Simulation summary

LaAgNb4O12 [P2]
functional: DFT-PBEsol
net spin moment: 0.00 Bohr magnetons per atom

orthorhombic BaF2 [Pnma]
functional: r2SCAN+rVV10
net spin moment: 0.00 Bohr magnetons per atom

LiCu2As [Fm-3m]
functional: DFT-PBEsol
net spin moment: 0.00 Bohr magnetons per atom

NaBaAlH6 [F-43m]
functional: G0W0 from r2SCAN
G0W0-corrected r2SCAN minimum direct band gap: 5.20 eV
energy difference between the lowest direct and fundamental quasiparticle gaps (G₀W₀, r²SCAN starting point): 0.13 eV